First-principles data

crystal & symmetry & system & functional & cohesive energy [eV per atom] & lab value \\
\hline
rock-salt NaCl & Fm-3m & - & r2SCAN+rVV10 & 3.37 & cohesive energy = 640 kJ/mol (enthalpy of atomization) \\
LaSbS2Br2 & P21/c & - & DFT-r2SCAN & 4.03 & - \\
beta-MgMoO4 & C2/m & - & r2SCAN+rVV10 & 5.71 & - \\
YSi2 & P6/mmm & - & r2SCAN+rVV10 & 5.24 & - \\
KCl & - & - & r2SCAN+rVV10 & 3.41 & cohesive energy = 3.36 eV per atom \\
1T-CrTe$_{2}$ & - & - & DFT-r2SCAN & 3.04 & - \\
skutterudite CoAs$_{3}$ & - & - & DFT-r2SCAN & 3.62 & - \\
chalcopyrite LiGaTe2 & I-42d & - & DFT-r2SCAN & 2.98 & - \\
rock-salt AgCl & - & geometry: r2SCAN & diffusion Monte Carlo & 2.64 & cohesive energy = 2.758 eV per atom (298 K) \\
NaCl-type KH & - & - & r2SCAN+rVV10 & 1.94 & cohesive energy = 1.91 eV per atom \\
β-pyrochlore CsOs$_{2}$O$_{6}$ & - & - & DFT-r2SCAN & 5.10 & - \\
orthorhombic TiOCl & Pmmn & - & r2SCAN+rVV10 & 5.70 & - \\
IrSn2 & Fm-3m & on the r2SCAN structure & RPA & 4.96 & - \\
hexagonal PbTaSe$_{2}$ & P$\bar{6}$m2 & - & DFT-r2SCAN & 4.72 & - \\
antifluorite Li$_{2}$Se & - & - & DFT-r2SCAN & 3.32 & cohesive energy = 224 kcal/mol (298 K) \\
hexagonal Ca$_{5}$(PO$_{4}$)$_{3}$F & P6$_{3}$/m & - & r2SCAN+rVV10 & 6.01 & - \\
antifluorite Li2Te & Fm-3m & - & r2SCAN+rVV10 & 3.09 & cohesive energy = 2.97 eV per atom (heats of formation) \\
Li2Mo2O5(SeO3)2 & Pmn21 & - & DFT-r2SCAN & 4.69 & - \\
tetragonal OsO$_{2}$ & P4$_{2}$/mnm & geometry: r2SCAN & RPA & 5.47 & cohesive energy = 5.47 eV per atom (heats of formation) \\
rock-salt LaSb & Fm$\bar{3}$m & - & r2SCAN+rVV10 & 5.03 & cohesive energy = 913 kJ/mol, or 4.73 eV per atom (heats of formation) \\
antifluorite Na2S & Fm-3m & on the r2SCAN structure & AFQMC & 3.05 & cohesive energy = 208 kcal/mol, or 3.01 eV per atom (298 K) \\
monoclinic ZrO$_{2}$ & - & - & DFT-r2SCAN & 7.52 & cohesive energy = 7.59 eV per atom (atomization enthalpy at 298 K, from measured heats, thermochemical cycle) \\
fayalite (Fe$_{2}$SiO$_{4}$) & - & - & r2SCAN+rVV10 & 5.77 & - \\
orthorhombic BeAl$_{2}$O$_{4}$ & Pnma & geometry: r2SCAN & RPA & 6.11 & - \\
monoclinic Mo$_{2}$S$_{3}$ & P2$_{1}$/m & - & DFT-r2SCAN & 4.84 & - \\
pyrite-type PtSb$_{2}$ & - & - & r2SCAN+rVV10 & 4.43 & - \\
CrSb2 & Pnnm & - & DFT-r2SCAN & 2.93 & - \\
orthorhombic Pd$_{2}$Ga & Pnma & - & DFT-r2SCAN & 4.32 & - \\
matlockite-type BaClF & P4/nmm & - & r2SCAN+rVV10 & 5.18 & - \\
D022 TiAl$_{3}$ & I4/mmm & - & r2SCAN+rVV10 & 4.47 & - \\
OsAl2 & I4/mmm & - & DFT-r2SCAN & 5.73 & - \\
orthorhombic TlPbI$_{3}$ & Cmcm & - & DFT-r2SCAN & 2.50 & - \\